Simulation summary

r2SCAN run on C40 VSi2 (space group P6222), no spin finished: calculated density = 4.75 g/cm³, cohesive energy E_c = 5.13 eV per atom, density of states at the Fermi level = 0.628 per eV per atom; vs experiment: VSi2 (CrSi2 type, P6222): density = 4.71 g/cm³ (X-ray)
r2SCAN+rVV10 run on Y2Rh3AuHg2 (space group Pmmm) finished: calculated density = 12.45 g/cm³, ΔE vs. competing phases = -10 meV/atom, cohesive energy E_c = 4.54 eV per atom, density of states at the Fermi level = 0.19 per eV per atom
r2SCAN run on ZrOsB4 (space group Pbam) finished: calculated density = 9.34 g/cm³, ΔE vs. competing phases = 80 meV/atom, cohesive energy E_c = 7.00 eV per atom, density of states at the Fermi level = 0.21 per eV per atom
r2SCAN run on ZrTaN3 (space group C222_1) finished: calculated density = 9.28 g/cm³, ΔE vs. competing phases = -5 meV/atom, cohesive energy E_c = 7.13 eV per atom, density of states at the Fermi level = 0.01 per eV per atom
r2SCAN run on B27 iron monoboride finished: calculated density = 6.81 g/cm³, ΔE vs. competing phases = 20 meV/atom, density of states at the Fermi level = 0.42 per eV per atom; vs experiment: density = 6.75 g/cm³
r2SCAN+U run on Cr2TcO6 (space group P4_2/mnm) finished: calculated density = 5.43 g/cm³, ΔE vs. competing phases = -14 meV/atom, density of states at the Fermi level = 0.16 per eV per atom
r2SCAN+U run on GaV2O4 (space group P2/c) finished: calculated density = 5.28 g/cm³, ΔE vs. competing phases = 14 meV/atom
r2SCAN+U run on 2H-barium manganese trioxide (space group P6_3/mmc) finished: calculated density = 5.82 g/cm³, ΔE vs. competing phases = -25 meV/atom; vs experiment: BaMnO3 (β, hexagonal, P63/mmc): density = 6.11 g/cm³ (X-ray density)
r2SCAN+rVV10 run on AgBi2Te4 (space group R-3m) finished: calculated density = 7.89 g/cm³, ΔE vs. competing phases = 39 meV/atom, cohesive energy E_c = 2.78 eV per atom, density of states at the Fermi level = 0.71 per eV per atom
r2SCAN run on V3In2Sn5 (space group P4/mbm) finished: calculated density = 7.39 g/cm³, ΔE vs. competing phases = 35 meV/atom, cohesive energy E_c = 3.56 eV per atom, density of states at the Fermi level = 0.33 per eV per atom
r2SCAN run on Zr18Ti5Mo3Co2 (space group P-6m2) finished: calculated density = 6.60 g/cm³, ΔE vs. competing phases = 60 meV/atom, cohesive energy E_c = 5.46 eV per atom, density of states at the Fermi level = 1.14 per eV per atom
r2SCAN+U run on SrFeO(BO3) (space group Pnma) finished: calculated density = 4.42 g/cm³, ΔE vs. competing phases = 38 meV/atom